Simulation summary

Ti2ScN (space group R-3m, no. 166)
functional: PBEsol
E_form: -1.0 eV per atom

HgTeSe2 (space group C2/m, no. 12)
functional: vdW-DF3-opt2
E_form: -0.1 eV per atom

CdGaSbTe (space group R3m, no. 160)
functional: LDA
remark: doubtful: it includes the strain energy of another functional's geometry
E_form: -0.2 eV per atom

Sc2GaSb (space group Cmcm, no. 63)
functional: PBEsol
E_form: -0.8 eV per atom

Ta3Ti5 (space group R32, no. 155)
functional: PBEsol
E_form: 0.1 eV per atom

In2SnSi3O11 (space group P1, no. 1)
functional: LDA
remark: doubtful: it includes the strain energy of another functional's geometry
E_form: -2.3 eV per atom

XeF2 (space group Fm-3m)
functional: LDA
remark: doubtful: it includes the strain energy of another functional's geometry
E_form: -0.1 eV per atom
observed: XeF2 (solid, I4/mmm): formation enthalpy = -162.8 kJ/mol, or -0.5624 eV/atom (298.15 K)

In3Ga3AsP5 (space group Pm, no. 6)
functional: HSE06
E_form: -0.3 eV per atom

Ba4SrCaN2Bi2 (space group Cmmm)
functional: r2SCAN
E_form: -1.0 eV per atom

La2NiCu (space group P2_1/m, no. 11)
functional: HSE06
remark: doubtful: it includes the strain energy of another functional's geometry
E_form: -0.2 eV per atom

BaH4O2Br2 (space group C2/m)
functional: MACE-MPA-0 (machine-learned potential)
remark: doubtful: it relaxed to a cell whose proportions differ from the given one's by over 8%
E_form: -1.6 eV per atom
observed: BaH4O2Br2 (monoclinic, C2/c): formation enthalpy = -1365 kJ/mol (298 K)

AgH4C2N3S2 (space group P2_1/c, no. 14)
functional: LDA
remark: doubtful: it includes the strain energy of another functional's geometry
E_form: -0.2 eV per atom